Simulation summary

Crystal, Space group, Case, Functional, Remark, Result
TlScSe₂, "R-3m, No. 166", n-type conduction, r2SCAN + spin-orbit coupling, "The undoped crystal's own electrons and holes change the coefficient by 10 μV/K or more up to 10¹⁸ per cm³ at 600 K and up to 10¹⁹ at 900 K, and the second set's often at heavier doping and lower temperature too. Those values, of which some even have their sign reversed, hang on the gap, and on giving electrons and holes the same relaxation time. r2SCAN usually makes a gap too narrow. HSE06 gives these bands a gap of 0.88 eV", thermopower at 300 K for a doping level of 1e+18 cm⁻³ -676 μV K⁻¹; thermopower at 300 K for a doping level of 1e+19 cm⁻³ -478 μV K⁻¹; thermopower at 300 K for a doping level of 1e+20 cm⁻³ -282 μV K⁻¹; thermopower at 300 K for a doping level of 1e+21 cm⁻³ -102 μV K⁻¹
Mg5CdS6, C2/m, electrons, HSE06 + spin-orbit coupling, -, thermopower at 300 K for a doping level of 1e+18 cm⁻³ -451 μV K⁻¹; thermopower at 300 K for a doping level of 1e+19 cm⁻³ -258 μV K⁻¹; thermopower at 300 K for a doping level of 1e+20 cm⁻³ -96 μV K⁻¹; thermopower at 300 K for a doping level of 1e+21 cm⁻³ -22 μV K⁻¹
MgAl₂SiN₄, "I-42m, No. 121", n-type conduction, HSE06 + spin-orbit coupling, -, thermopower at 300 K for a doping level of 1e+18 cm⁻³ -372 μV K⁻¹; thermopower at 300 K for a doping level of 1e+19 cm⁻³ -185 μV K⁻¹; thermopower at 300 K for a doping level of 1e+20 cm⁻³ -54 μV K⁻¹
β-lithium orthotantalate, "C2/c, No. 15", p-type carriers, HSE06 + spin-orbit coupling, -, thermopower at 300 K for a doping level of 1e+18 cm⁻³ 737 μV K⁻¹; thermopower at 300 K for a doping level of 1e+19 cm⁻³ 539 μV K⁻¹; thermopower at 300 K for a doping level of 1e+20 cm⁻³ 343 μV K⁻¹; thermopower at 300 K for a doping level of 1e+21 cm⁻³ 162 μV K⁻¹